First-principles data

compound; space group; case; method; remark; ¹⁷O principal hyperfine coupling constant (smallest in magnitude) [MHz]; principal component of A(¹⁷O) with the second-largest magnitude [MHz]; largest-magnitude principal value of the ¹⁷O hyperfine tensor [MHz]; core-polarisation term of the isotropic ¹⁷O HFCC [MHz]
monoclinic hafnium dioxide; -; La_Hf defect, charge +1, spin 1, about C1 symmetry, nucleus: O with 1 O at 2.10 Å and 4 Hf at 2.20 to 2.45 Å, 2.1 Å from the atom with the most spin; hybrid DFT (HSE06); a lower, rearranged state exists; -0.63; -1.08; -110; 31.2
quartz (silicon dioxide); P3221; Fe_i defect, charge +2, spin 2, about C1 symmetry, nucleus: O with 2 Si at 1.66 to 1.67 Å and 1 Fe at 2.25 Å, 2.25 Å from the atom with the most spin; hybrid DFT (HSE06); -; -5.97; -6.29; -11.8; 1.01